According to DFT-r2SCAN, GaSbSn in P-3m1, No. 164 (+3% uniaxial strain along [1-100], other dimensions held) (remark: without LO-TO splitting) has a highest-frequency Γ mode without LO–TO splitting of 239 cm⁻¹. According to DFT-PBEsol, ordered BaSe0.5Te0.5 in R-3m, No. 166 (remark: without LO-TO splitting) has a highest-frequency Γ mode without LO–TO splitting of 120 cm⁻¹. At the DFT-PBEsol level, AlCr6Ge in Pm-3, No. 200 (on the lattice of Mo6AlGe) (remark: without LO-TO splitting) shows a highest-frequency Γ mode without LO–TO splitting of 285 cm⁻¹. At the PET-OMat-S (machine-learned potential) level, CoCu2 in C2/m, No. 12 (remark: without LO-TO splitting) shows a highest-frequency Γ mode without LO–TO splitting of 266 cm⁻¹. At the DFT-PBEsol level, AsAuKRb in Ama2, No. 40 (remark: without LO-TO splitting) shows a highest-frequency Γ mode without LO–TO splitting of 212 cm⁻¹. At the DFT-HSE06 level, Hf4CoAg in P4/mmm (remark: without LO-TO splitting) shows a highest-frequency Γ mode without LO–TO splitting of 181 cm⁻¹. According to DFT-PBEsol, wurtzite BeO in P63mc (+2% uniaxial strain along [1-100], other dimensions held) (remark: without LO-TO splitting) has a highest-frequency Γ mode without LO–TO splitting of 857 cm⁻¹. Experiment gives unstrained BeO (bromellite, P63mc) a highest zone-centre phonon of 1097 cm⁻¹ (Raman). According to DFT-HSE06, CaSiSr in F-43m, No. 216 (remark: without LO-TO splitting) has a highest-frequency Γ mode without LO–TO splitting of 205 cm⁻¹. At the DFT-HSE06 level, NiPt3 in Pm-3m, No. 221 (on the lattice of TaPt3) (remark: doubtful; without LO-TO splitting) shows a highest-frequency Γ mode without LO–TO splitting of 164 cm⁻¹. According to PET-OMat-S (machine-learned potential), BeBrCl3Cu2 in Cm, No. 8 (-1.6% biaxial strain in the (010) plane) (remark: without LO-TO splitting) has a highest-frequency Γ mode without LO–TO splitting of 531 cm⁻¹. At the SevenNet-l3i5+D3(BJ) (machine-learned potential) level, Ba2F6Pb in Immm, No. 71 (remark: without LO-TO splitting) shows a highest-frequency Γ mode without LO–TO splitting of 305 cm⁻¹. At the DFT-PBEsol level, Ag2SeSnTe2 in Cmc21, No. 36 (remark: without LO-TO splitting) shows a highest-frequency Γ mode without LO–TO splitting of 193 cm⁻¹. According to rVV10, HfSeTe in P3m1, No. 156 (remark: without LO-TO splitting) has a highest-frequency Γ mode without LO–TO splitting of 192 cm⁻¹. At the DFT-PBEsol level, HgS2TeZn2 in P3m1, No. 156 (remark: without LO-TO splitting) shows a highest-frequency Γ mode without LO–TO splitting of 317 cm⁻¹. According to DFT-HSE06, Ru3Zn in P4/mmm (on the lattice of Co3Zn) (remark: without LO-TO splitting) has a highest-frequency Γ mode without LO–TO splitting of 308 cm⁻¹. At the DFT-PBEsol level, CsCl-type AlRu (-1.5% uniaxial strain along [111]) (remark: without LO-TO splitting) shows a highest-frequency Γ mode without LO–TO splitting of 344 cm⁻¹. At the DFT-PBEsol level, ZrRuCoAl in F-43m (remark: without LO-TO splitting) shows a highest-frequency Γ mode without LO–TO splitting of 299 cm⁻¹. According to rev-vdW-DF2, Bi2Ge2Se5 in R3m, No. 160 (remark: without LO-TO splitting) has a highest-frequency Γ mode without LO–TO splitting of 202 cm⁻¹. According to PBEsol+D3(BJ), AgSbSn in F-43m, No. 216 (+0.75% uniaxial strain along [001]) (remark: without LO-TO splitting) has a highest-frequency Γ mode without LO–TO splitting of 124 cm⁻¹. At the DFT-PBEsol level, Li2O3Pt in C2/m, No. 12 (at 15 GPa) (remark: without LO-TO splitting) shows a highest-frequency Γ mode without LO–TO splitting of 644 cm⁻¹. According to rVV10, ZrTiTe4 in P2/m (-2% uniaxial strain along [001]) (remark: without LO-TO splitting) has a highest-frequency Γ mode without LO–TO splitting of 231 cm⁻¹. At the r2SCAN+D3(BJ)-ATM level, F6RbTa in Fm-3m, No. 225 (-1% uniaxial strain along [001]) (remark: without LO-TO splitting) shows a highest-frequency Γ mode without LO–TO splitting of 697 cm⁻¹. At the DFT-r2SCAN level, Ba2KO5Ta in Immm, No. 71 (remark: without LO-TO splitting) shows a highest-frequency Γ mode without LO–TO splitting of 685 cm⁻¹. According to HISS, AuNTi3 in Pm-3m, No. 221 (+3% biaxial strain in the (001) plane, other dimensions held) (remark: doubtful: the cells may be in different spin or electronic states, so their differences needn't come from the stated change; without LO-TO splitting) has a highest-frequency Γ mode without LO–TO splitting of 634 cm⁻¹. According to DFT-PBEsol, ZnGePAs in I212121 (remark: without LO-TO splitting) has a highest-frequency Γ mode without LO–TO splitting of 355 cm⁻¹. According to PET-OMAD-S (machine-learned potential), MoNb2Ti in F-43m, No. 216 (remark: without LO-TO splitting) has a highest-frequency Γ mode without LO–TO splitting of 251 cm⁻¹. According to PET-OMat-S (machine-learned potential), Zr3N2 in R-3m (at 1.5 GPa) (remark: without LO-TO splitting) has a highest-frequency Γ mode without LO–TO splitting of 463 cm⁻¹. At the DFT (LDA) level, MnPb4 in Im-3m, No. 229 (remark: without LO-TO splitting) shows a highest-frequency Γ mode without LO–TO splitting of 180 cm⁻¹. According to DFT-HSE06, As2In3N in P3m1, No. 156 (remark: without LO-TO splitting) has a highest-frequency Γ mode without LO–TO splitting of 506 cm⁻¹. According to DFT-HSE06, Hf4N in Pm-3m, No. 221 (-2.25% uniaxial strain along [001], other dimensions held) (remark: without LO-TO splitting) has a highest-frequency Γ mode without LO–TO splitting of 533 cm⁻¹. According to PET-OMAD-S (machine-learned potential), HfZr3Ag2 in P4mm (remark: without LO-TO splitting) has a highest-frequency Γ mode without LO–TO splitting of 197 cm⁻¹. According to DFT-PBEsol, KS2Y in R-3m, No. 166 (-1% biaxial strain in the (11-20) plane) (remark: without LO-TO splitting) has a highest-frequency Γ mode without LO–TO splitting of 273 cm⁻¹.